First-principles data

Within r²SCAN, Zr5Ge3 (P63/mcm) is found to have a density of states within about 0.4 eV of the Fermi level of 0.495 states/eV per atom. Within r²SCAN, a carbon atom occupying an oxygen lattice site (site 1 of 4) in Nb₇BaO₉ (P4/mmm, #123) (1/18 substitution) is found to have a density of states within about 0.4 eV of the Fermi level of 0.279 states/eV per atom. Within GGA-PBEsol, a bismuth atom occupying a molybdenum lattice site (site 2 of 6) in Mo₆Nb₂CN₇ (P3m1, #156) (16.7% Bi doping) is found to have a density of states within about 0.4 eV of the Fermi level of 0.346 states/eV per atom. An aluminum atom occupying a germanium lattice site in Rh₃La₂Ge (P6₃/mmc, #194) (1/6 substitution) was studied in GGA-PBEsol, where its density of states within about 0.4 eV of the Fermi level equals 0.634 states/eV per atom. Within r2SCAN+SOC, a tin atom occupying a silicon lattice site in Co₃ZrSi₂ (P6/mmm, #191) (1/12 substitution) is found to have a density of states within about 0.4 eV of the Fermi level of 0.575 states/eV per atom. A neutral yttrium-site vacancy in YMg₅ (R32, #155) (simulation box of 24 atoms) was studied in LDA, where its density of states within about 0.4 eV of the Fermi level equals 0.572 states/eV per atom. A neutral niobium-site vacancy (site 2 of 6) in RhWNb₁₄ (Cmmm, #65) (simulation box of 32 atoms) was studied in GGA-PBEsol, where its density of states within about 0.4 eV of the Fermi level equals 1.034 states/eV per atom. Au₄PtNiCd₆ (I4/mmm, #139) was studied in optB88-vdW, where its density of states within about 0.4 eV of the Fermi level equals 0.367 states/eV per atom. A neutral Sn vacancy (next to 6 S) in HfSnS2Te2 (P3m1) (36-atom cell) was studied in LDA, where its density of states within about 0.4 eV of the Fermi level equals 0.644 states/eV per atom. Br substituting for N in WC-type MoN (P-6m2) (5.56% Br) was studied in LDA, where its density of states within about 0.4 eV of the Fermi level equals 0.562 states/eV per atom. Within WC, LaRhAl11 (P-1) is found to have a density of states within about 0.4 eV of the Fermi level of 0.414 states/eV per atom. Within HSE, a silicon atom occupying a phosphorus lattice site in NbBaP₂O₈ (P3̄m1, #164) (25% Si doping) is found to have a density of states within about 0.4 eV of the Fermi level of 0.194 states/eV per atom. Within HSE, a neutral C-on-N antisite (site 2 of 2) in Hf7TiC6N2 (Cm) (32-atom cell) is found to have a density of states within about 0.4 eV of the Fermi level of 0.109 states/eV per atom. Al₄Au₃Sr₂Sb (P4̄m2, #115) was studied in vdW-DF3-opt2, where its density of states within about 0.4 eV of the Fermi level equals 0.427 states/eV per atom. Within HSE, Sc₅GeSe₅ (P1̄, #2) is found to have a density of states within about 0.4 eV of the Fermi level of 0.202 states/eV per atom. Within revTPSS, Li substituting for Mg (next to 10 Mg and 2 Sb) in Mg14SiSb (P-6m2) (7.14% Li) (remark: doubtful: the average over energy may be far from the value at the Fermi level itself, and can even change the other way) is found to have a density of states within about 0.4 eV of the Fermi level of 0.371 states/eV per atom. Within PBEsol+SOC, Cu₃Fe₂Ni₃ (Cmmm, #65) is found to have a density of states within about 0.4 eV of the Fermi level of 1.003 states/eV per atom, a largest spin moment on one atom of 2.773 μB and a largest orbital moment on one atom, in size of 0.079 μB. Within r²SCAN, Ag substituting for Ir in Cr3Ir (Pm-3n) (1 in 8) is found to have a density of states within about 0.4 eV of the Fermi level of 1.287 states/eV per atom. An aluminum atom occupying a cobalt lattice site in Co₄MnTi (F4̄3m, #216) (1/16 substitution) was studied in r2SCAN+rVV10 (remark: doubtful), where its density of states within about 0.4 eV of the Fermi level equals 0.861 states/eV per atom, its spin polarisation near the Fermi level equals -44.83 %, its net spin moment of the cell equals 35.72 μB and its largest spin moment on one atom equals 3.786 μB. Within HSEsol, a neutral fluorine-site vacancy in AgPtF₆ (R3̄, #148) (simulation box of 32 atoms) is found to have a density of states within about 0.4 eV of the Fermi level of 0.499 states/eV per atom. AgPd₂Ca₂ (C2/m, #12) was studied in HSE, where its density of states within about 0.4 eV of the Fermi level equals 0.279 states/eV per atom. A neutral tantalum-site vacancy (6-fold site) in Ta₅Ba₂O₉ (P4/mmm, #123) (simulation box of 32 atoms) was studied in r²SCAN, where its density of states within about 0.4 eV of the Fermi level equals 0.123 states/eV per atom. Within r2SCAN+D3(BJ), PdPt₅Ge₂Si (Cm, #8) is found to have a density of states within about 0.4 eV of the Fermi level of 0.203 states/eV per atom. SrCaAuSi3 (Fmmm) was studied in BEEF-vdW, where its density of states within about 0.4 eV of the Fermi level equals 0.221 states/eV per atom.